compound & symmetry & theory & maximum atom-resolved spin moment [μB] \\
\hline
RbCuMnTe₂ & Imm2 & r²SCAN & 4.188 \\